compound & space group & case & functional & remark & result \\
\hline
amorphous indium gallium zinc oxide with an atomic ratio of In:Ga:Zn = 10:1:1 & - & O atom (bonded to 3 In and 1 Zn; 3.28 Å from the defect) at interstitial H (charge +1; as a hydroxyl; nearest metals In at 2.5 Å, In at 2.6 Å, In at 2.7 Å, In at 2.9 Å and In at 3.1 Å) & DFT-r2SCAN & such values missed their lab check; a learned potential made the glass; includes a lasting rearrangement of the glass & ¹⁷O quadrupolar coupling constant C_Q 3.09 MHz; EFG tensor asymmetry 0.40 \\
HfO2 & Pca21 & vacancy of O next to a vacancy of O, charge +1, spin 1/2, on the O site with 3 Hf at a mean 2.10 Å and the O site with 4 Hf at a mean 2.18 Å, about C1 symmetry, nucleus: Hf with 5 O at 2.01 to 2.20 Å, 3.92 Å from the atom with the most spin & PBEsol on HSE06 geometries & hardly checked against measurements for such a metal; the electron may be partly the host's own; the orbital term is left out, and may be large; the isotropic part lacks core polarization & isotropic hyperfine coupling constant of ¹⁷⁷Hf -12.3 MHz; ¹⁷⁷Hf anisotropic hyperfine parameter b (A∥ = a + 2b) 6.72 MHz \\